Task: estimate the r²SCAN result for the Cs2CrO4(100) surface [No. 62] (terminated by Cs over 2 O, O, Cr and O).
Answer: offset of occupied surface levels above the VB edge 0.63 eV and scalar surface stress ½ Tr f (positive if tensile) 0.2 N/m

Q: What does r²SCAN give for the (001) surface of strontianite (SrCO3) [Pnma] (ending in SrO over 2 O)?
A: The offset of occupied surface levels above the VB edge is 0.25 eV and the scalar surface stress ½ Tr f (positive if tensile) is 0.2 N/m.

Task: estimate the r²SCAN result for the Li8PbO6(2-1-16) surface [No. 148] (terminated by O over Li3O2).
Answer: offset of occupied surface levels above the VB edge 0.34 eV, E_CBM − ESS (lowest unoccupied surface state) 0.39 eV and scalar surface stress ½ Tr f (positive if tensile) 0.5 N/m

Q: What does r²SCAN give for the SrCaCu(PO4)2(010) surface [No. 2] (terminated by O (out of SrO) over PO (out of CaPO2), O, CaO (out of CaPO2), O, Sr (out of SrO) and Cu)?
A: The offset of occupied surface levels above the VB edge is 1.28 eV and the scalar surface stress ½ Tr f (positive if tensile) is 0.0 N/m.

Task: estimate the r²SCAN result for the ordered Sc0.25Ga0.75N(010) surface [No. 8] (terminated by ScGa3N4 over ScGa3N4).
Answer: offset of occupied surface levels above the VB edge 0.20 eV and scalar surface stress ½ Tr f (positive if tensile) -0.1 N/m

Q: What does r²SCAN give for the Ba2MgSi2O7(001) surface [No. 15] (terminated by Ba over O)?
A: The offset of occupied surface levels above the VB edge is 1.12 eV, the E_CBM − ESS (lowest unoccupied surface state) is 0.35 eV and the scalar surface stress ½ Tr f (positive if tensile) is 2.7 N/m.

Task: estimate the r²SCAN+rVV10 result for the (110) surface of Y2ZnSe4 [Fd-3m] (ending in half a plane of YSe2 over YZnSe2).
Answer: offset of occupied surface levels above the VB edge 0.36 eV and scalar surface stress ½ Tr f (positive if tensile) -0.1 N/m

Q: What does r²SCAN+rVV10 give for the Mg2CdSeS2(310) surface [No. 36] (terminated by MgCdSeS over MgS)?
A: The offset of occupied surface levels above the VB edge is 0.31 eV and the scalar surface stress ½ Tr f (positive if tensile) is -0.1 N/m.

Task: estimate the r²SCAN result for the (111) surface of CaGa4O7 [C2/c] (ending in O over Ca, Ga and O).
Answer: offset of occupied surface levels above the VB edge 0.46 eV and scalar surface stress ½ Tr f (positive if tensile) 1.0 N/m

Q: What does r²SCAN+U give for the CuNiF6(01-12) surface [No. 148] (terminated by half a layer of F over 2 F and CuNi)?
A: The offset of occupied surface levels above the VB edge is 0.68 eV, the E_CBM − ESS (lowest unoccupied surface state) is 0.41 eV and the scalar surface stress ½ Tr f (positive if tensile) is 0.3 N/m.

Q: What does r²SCAN give for the (3-2-12) surface of Sr6CaZr(BO3)6 [R-3] (ending in O over O)?
A: The offset of occupied surface levels above the VB edge is 0.37 eV, the E_CBM − ESS (lowest unoccupied surface state) is 0.12 eV and the scalar surface stress ½ Tr f (positive if tensile) is 0.3 N/m.

Q: What does r²SCAN give for the (010) surface of Cs2Al2As2O7 [Imm2] (ending in half a plane of Cs2O over AlO)?
A: The offset of occupied surface levels above the VB edge is 0.81 eV, the E_CBM − ESS (lowest unoccupied surface state) is 0.44 eV and the scalar surface stress ½ Tr f (positive if tensile) is 0.3 N/m.

Task: estimate the r²SCAN result for the Ba5Er2Al2ZrO13(0001) surface [No. 194] (terminated by half a layer of BaO over Al) (remark: 4f levels left out).
Answer: offset of occupied surface levels above the VB edge 0.49 eV and scalar surface stress ½ Tr f (positive if tensile) 0.0 N/m

Q: What does r²SCAN give for the Gd3ScO6(11-20) surface [No. 148] (terminated by half a layer of Gd over O)?
A: The offset of occupied surface levels above the VB edge is 0.11 eV, the E_CBM − ESS (lowest unoccupied surface state) is 2.11 eV and the scalar surface stress ½ Tr f (positive if tensile) is 0.4 N/m.

Q: What does r²SCAN give for the ordered Sr0.5Ca0.5O(001) surface [No. 141] (terminated by O over SrCa)?
A: The offset of occupied surface levels above the VB edge is 0.24 eV, the E_CBM − ESS (lowest unoccupied surface state) is 0.66 eV and the scalar surface stress ½ Tr f (positive if tensile) is 1.9 N/m.

Q: What does r²SCAN give for the (101) surface of BaPr2ZnO5 [I4/mcm] (ending in half a plane of O over Pr) (remark: 4f levels left out)?
A: The offset of occupied surface levels above the VB edge is 0.13 eV, the E_CBM − ESS (lowest unoccupied surface state) is 0.46 eV and the scalar surface stress ½ Tr f (positive if tensile) is -0.3 N/m.

Task: estimate the r²SCAN result for the Lu2SiO5(100) surface [No. 14] (terminated by O over LuO).
Answer: offset of occupied surface levels above the VB edge 0.33 eV, E_CBM − ESS (lowest unoccupied surface state) 0.20 eV and scalar surface stress ½ Tr f (positive if tensile) 0.6 N/m

Task: estimate the r²SCAN result for the Gd2TiO5(101) surface [No. 62] (terminated by O over Ti).
Answer: offset of occupied surface levels above the VB edge 0.97 eV, E_CBM − ESS (lowest unoccupied surface state) 0.14 eV and scalar surface stress ½ Tr f (positive if tensile) 2.4 N/m

Q: What does r²SCAN give for the ZnPtF6(0001) surface [No. 148] (terminated by half a layer of Zn over 3 F)?
A: The offset of occupied surface levels above the VB edge is 1.13 eV and the scalar surface stress ½ Tr f (positive if tensile) is -1.2 N/m.

Q: What does r²SCAN give for the K3AuSn4(010) surface [No. 59] (terminated by K over Sn)?
A: The offset of occupied surface levels above the VB edge is 0.15 eV and the scalar surface stress ½ Tr f (positive if tensile) is 0.1 N/m.

Q: What does r²SCAN+U give for the (110) facet of Na2VO(P2O7) [No. 14] (terminated by O over O and O)?
A: The offset of occupied surface levels above the VB edge is 0.89 eV, the E_CBM − ESS (lowest unoccupied surface state) is 0.29 eV and the scalar surface stress ½ Tr f (positive if tensile) is 0.1 N/m.

Task: estimate the r²SCAN result for the monoclinic InPO4·2H2O(001) surface (terminated by H (out of OH2) over OH (out of OH2), O, O, P, InOH, O2H, O2H, InOH, P, O, O and OH2).
Answer: offset of occupied surface levels above the VB edge 0.72 eV and scalar surface stress ½ Tr f (positive if tensile) 0.7 N/m

Task: estimate the r²SCAN+U result for the CaV4O9(001) surface [No. 85] (terminated by Ca over 4 O and 4 V).
Answer: offset of occupied surface levels above the VB edge 0.10 eV, E_CBM − ESS (lowest unoccupied surface state) 0.31 eV and scalar surface stress ½ Tr f (positive if tensile) -0.1 N/m

Task: estimate the r²SCAN result for the Ca6MnN5(10-12) surface [No. 193] (terminated by Ca over N).
Answer: offset of occupied surface levels above the VB edge 0.26 eV, E_CBM − ESS (lowest unoccupied surface state) 0.42 eV and scalar surface stress ½ Tr f (positive if tensile) 0.8 N/m